Simulation summary

With MACE-MPA-0 (machine-learned potential), we obtain for CuIr (#187) a C44 of 67.06 GPa, a ν_VRH of 0.333, a v_L (polycrystal) of 4.804 km/s, a polycrystalline transverse sound velocity of 2.404 km/s and a Debye temperature (elastic) of 338.4 K.
With PBE, we obtain for GeC₃Si₁₂ (#6) (remark: doubtful: it includes the strain energy of another functional's geometry) an enthalpy of mixing ΔH_mix from the R3m end members GeSi₃ and CSi₃ of 64.22 meV atom⁻¹.
With r2SCAN, we obtain for a (001)-oriented surface of VTi₄N₅ (#71) (7.4 Å thick layer) an average nearest-neighbor distance of 2.014 Å, a film thickness (nucleus to nucleus) of 5.837 Å and a shortest interatomic distance of 1.969 Å.
Calculations on anti-CdI2-type Ti2O (P-3m1) with PBEsol yield a mean atomic volume of 11.9 Å³/atom.
With PBEsol, we obtain for a (112̄0)-oriented surface of InAlCO (#156) (5.2 Å thick layer) a computed bandgap energy of 0.00 eV.
With PBEsol, we obtain for a (112̄0)-oriented surface of FeZnTe₂ (#164) (8.3 Å thick layer) (remark: doubtful) an electron work function of 4.55 eV.
With vdW-DF-cx, we obtain for Hf2InC MAX phase (P63/mmc) an average DOS within approximately ±0.2 eV of the Fermi level of 0.246 states/eV per atom.
With PBEsol, we obtain for the point defect Cl_O in ZnY₄P₄O (#215) (1 out of 4) an energy of substitution of 4.25 eV.
With PBE, we obtain for the point defect V_Ba× in scheelite-type barium tungstate (periodic cell with 24 atoms) (remark: doubtful) a total magnetic moment per cell of 2 μB and a largest on-site spin moment of 0.462 μB.
Calculations on In substituting for Al in HfTaAlC (P-3m1) (1 in 8) with PBE yield an average DOS within approximately ±0.4 eV of the Fermi level of 0.327 states/eV per atom.
With LDA, we obtain for In₄GaAs₂Bi₃ (#119) (remark: doubtful) an average DOS within approximately ±0.2 eV of the Fermi level of 0.138 states/eV per atom.
With MACE-MPA-0 (machine-learned potential), we obtain for BaLaFe2O6 (Fm-3m) (remark: doubtful: the cell and its end members may not have kept one structure) an enthalpy of mixing ΔH_mix from the Pm3̄m end members BaFeO₃ and LaFeO₃ of -36.62 meV atom⁻¹.